Simulation summary

rev-vdW-DF2 gives indium replacing one titanium atom 4.6 Å below the C54 TiSi$_{2}$(131) surface terminated by silicon and titanium (axes a < b < c) a height of In above the clean surface's top atoms of -4.49 Å, a displacement of In from the lattice site of 0.11 Å, a distance from In to the nearest Si of 2.72 Å, a distance from In to the nearest Ti of 3.19 Å, a Bader charge of In of 0.25 e and a largest displacement of a host atom of 0.35 Å.